BiO₅V in C2/c, +1.5% biaxial strain in the (001) plane by r²SCAN (remark: doubtful) => mean clamped-ion dielectric constant 4.582, isotropically averaged refractive index n(λ → ∞) 2.140
AsBi₃Y₄ in Cmmm by r²SCAN => volume per atom 29.8 Å³/atom
rubidium tetrafluorozincate in I4/mmm, on the lattice of Rb2CdF4 by PBEsol (remark: doubtful: two programs disagree under PBEsol; without LO-TO splitting) => maximum zone-center phonon frequency (no LO-TO splitting) 412 cm^-1
CV2 in P-3m1, +3.6% shear strain between [0001] and [1-100] by PBEsol+DMFT => largest long-lived d-shell local moment in the paramagnetic state 0.080 μB, maximum equal-time d-shell moment 1.770 μB, ratio of the quasiparticle effective mass to the band mass 1.200
Ca₂FP in Pmmn, +3% biaxial strain in the (001) plane by PBEsol (remark: without LO-TO splitting) => maximum zone-center phonon frequency (no LO-TO splitting) 318 cm^-1
Al₃Cu₂Y in P6/mmm, +3% shear strain between [0001] and [11-20] by PBEsol => softest optical mode frequency at q = 0 (negative if unstable) 121.8 cm^-1
NiAs-type scandium monotelluride by PET-MAD-S 1.6 (machine-learned potential) (remark: without LO-TO splitting) => maximum zone-center phonon frequency (no LO-TO splitting) 220 cm^-1
Ge3Si5 in R3m, +1.6% uniaxial strain along [0001], other dimensions held by r²SCAN => softest optical mode frequency at q = 0 (negative if unstable) 65.03 cm^-1
As₂AuCs₄Cu in C2/m, +0.75% uniaxial strain along [100] by PBEsol (remark: doubtful) => total (electronic + ionic) dielectric constant 14.1
Heusler Rh2CuSn in Fm-3m by HSEsol+SOC => mean density of states in a window of roughly ±0.2 eV centred on E_F 0.287 states/eV per atom, mean carrier speed at the Fermi energy 7.045 10⁵ m/s
ordered Ga₀.₇₅Al₀.₂₅N in P-43m, +0.8% uniaxial strain along [001] by PBEsol => E_strain 0.320 meV atom⁻¹, σ (uniaxial, tension positive) 1.373 GPa
CuNaO in I4/mmm by PBEsol => calculated E_gap 1.24 eV